DFT results

According to DFT (PBEsol), ε1-copper germanide (No. 59) has a resistivity at 300 K of a square wire 8 nm wide of 15.0 μΩ cm. According to DFT (PBEsol), ordered Hf0.5Zr0.5N (No. 166) has a resistivity at 300 K of a square wire 8 nm wide of 20.8 μΩ cm. At the DFT (PBEsol) level, ordered MoGa0.75Al4.25 (No. 150) shows a resistivity at 300 K of a square wire 8 nm wide of 36.6 μΩ cm. According to DFT (PBEsol), CaLi2O (No. 129) has a resistivity at 300 K of a square wire 8 nm wide of 28.7 μΩ cm. According to DFT (PBEsol), Zr2CH2 (P-3m1) has a resistivity at 300 K of a square wire 8 nm wide of 31.9 μΩ cm. According to DFT (PBEsol), Ag9C3Ti4 (No. 166) has a resistivity at 300 K of a square wire 8 nm wide of 15.7 μΩ cm.